Calculations on the reaction O-H* + Zr(NMe2)4 → O-Zr(NMe2)3* + HNMe2 (first ligand exchange) on chlorinated α-Al2O3(0001) (terminal Cl: 5.1 per nm², bridging OH: 5.1 per nm²) (A = 1.37 nm² per surface cell) with ωB97M-V//r2SCAN+rVV10 (remark: r2SCAN+rVV10 missed its lab check on barriers; a higher saddle may lie on the way; a lower path may exist) yield an energy barrier measured from an intermediate of 3.48 eV, an E_TS relative to separated reactants of 0.73 eV and a reverse reaction barrier measured from an intermediate of 2.79 eV.

With HSE06-D3(BJ)//r2SCAN+rVV10, we obtain for the etch step Br(g) → Br (on its neighbour Si), with the surface's Si-Si parted (the first reaction of Br• near the Si-Si dimer bond of (*Si)2(*SiF)SiF) on Si(100)-(2×1), with one F on each dimer atom (1.18 nm² cell) (remark: this method missed its lab check on barriers; a barrierless path may exist; a lower path may exist; another bond may react more easily; its electronic state is in doubt; other bonds change too; semilocal DFT tends to lower or remove radicals' barriers; the etchant has already bound at the start; the path was followed in a higher electronic state; the saddle may be that of another motion) an activation barrier from the start of the path of 0.54 eV.

Calculations on the reaction O-Mn(EtCp)* + HCOOH → O-Mn(O2CH)* + EtCpH (co-reactant's ligand exchange; following O-H* + Mn(EtCp)2 → O-Mn(EtCp)* + EtCpH; the grafted Mn is bonded to one O and one OH of the surface) on SiO2(101) surface (α-cristobalite) bearing 4.9 OH/nm² as single silanols (A = 1.63 nm² per surface cell) with HSE06-D3(BJ)//r2SCAN+rVV10 (remark: r2SCAN+rVV10 missed its lab check on barriers) yield an E_a (relative to the adsorbed state) of 0.48 eV, an E_TS relative to separated reactants of -0.48 eV, an energy barrier of the reverse surface reaction, from adsorbed products of 0.76 eV and an effective energy barrier including the desorption step (largest climb from any state to any later state) of 0.88 eV.

With rev-vdW-DF2//r2SCAN+rVV10, we obtain for the reaction AlMe3 → AlMe2* + Me* (dissociative adsorption) on clean Co(0001) (A = 0.84 nm² per surface cell) (remark: r2SCAN+rVV10 missed its lab check on barriers; a barrierless path may exist; other bonds change too) an E_a (relative to the path's starting point) of 0.10 eV, an E_TS relative to separated reactants of -1.25 eV and an E_a,rev of 0.86 eV.